First-principles data

1. SnMoS4 (P-6m2), neutral S-on-Sn antisite, under +2.4% of biaxial strain in the (0001) plane, 24-atom cell, from the pure elements: MACE-MPA-0 (machine-learned potential) (remark: doubtful: it includes the strain energy of another functional's geometry) formation enthalpy 2.8 eV
2. orthorhombic AuLa (No. 63), neutral interstitial B, (001) biaxial strain ε = -0.5%, 24-atom cell, La-rich limit: DFT-LDA (remark: doubtful: it includes the strain energy of another functional's geometry) formation enthalpy 1.1 eV
3. tetragonal AlLaSi (No. 109), neutral Si antisite on the Al site, 30-atom supercell, elemental reference states: GGA-PBEsol formation enthalpy 0.1 eV
4. GaScN2 (P-4m2), neutral N vacancy, 32-atom cell, from the pure elements: SevenNet-0 (machine-learned potential) formation enthalpy 3.4 eV
5. tetragonal NbTiSr₂O₆ (No. 123), neutral O vacancy (next to 1 Nb and 1 Ti), 30-atom supercell, elemental reference states: GGA-PBE (remark: doubtful: it includes the strain energy of another functional's geometry) formation enthalpy 6.1 eV
6. rhombohedral ZnGeN₂ (No. 166), neutral Zn vacancy, 28-atom supercell, elemental reference states: PBEsol+D3 (remark: doubtful: it includes the strain energy of another functional's geometry) formation enthalpy 2.6 eV
7. monoclinic ordered TiSi₀.₈₇₅Ge₀.₁₂₅ (No. 12), neutral Ti vacancy (site 3 of 3), 32-atom supercell, elemental reference states: SevenNet-l3i5 (machine-learned potential) (remark: doubtful: it relaxed to a cell whose proportions differ from the given one's by over 8%) formation enthalpy 0.4 eV
8. rhombohedral Ta₂AgLiO₆ (No. 146), neutral Ta antisite on the Ag site, 40-atom supercell, elemental reference states: PET-OMat-S (machine-learned potential) formation enthalpy -0.3 eV
9. monoclinic ordered Sc₀.₂₅Ga₀.₂₅Al₀.₅N (No. 8), neutral native Sc interstitial, 32-atom supercell, elemental reference states: GGA-PBE (remark: doubtful: it includes the strain energy of another functional's geometry) formation enthalpy 4.7 eV
10. cubic HfZn₂O₄ (No. 227), neutral O vacancy, 28-atom supercell, elemental reference states: SevenNet-l3i5 (machine-learned potential) formation enthalpy 5.6 eV
11. tetragonal GeSi₂N₄ (No. 122), neutral Si antisite on the Ge site, 28-atom supercell, elemental reference states: SevenNet-0 (machine-learned potential) formation enthalpy -2.2 eV
12. WMoS2Te2 (P-6m2), neutral S vacancy, 24-atom cell, from the pure elements: DFT-LDA (remark: doubtful: it includes the strain energy of another functional's geometry) formation enthalpy 4.1 eV
13. ReRuB4 (P-6m2), neutral B vacancy (site 1 of 2), 24-atom cell, from the pure elements: revTPSS (remark: doubtful: it includes the strain energy of another functional's geometry) formation enthalpy 2.5 eV
14. monoclinic V₂FeMnLi₂O₈ (No. 12), neutral O vacancy (next to 1 Li, 1 Mn and 1 V), 42-atom supercell, elemental reference states: r²SCAN (remark: doubtful: it includes the strain energy of another functional's geometry) formation enthalpy 5.4 eV
15. monoclinic ordered Hf₀.₂₅Ti₀.₇₅O₂ (No. 6), neutral O vacancy (site 2 of 8), 24-atom supercell, elemental reference states: SevenNet-l3i5 (machine-learned potential) formation enthalpy 6.1 eV
16. Bi2Pd (I4/mmm), neutral Bi-on-Pd antisite, 27-atom cell, Pd-rich: r2SCAN+D3(BJ) formation enthalpy 2.6 eV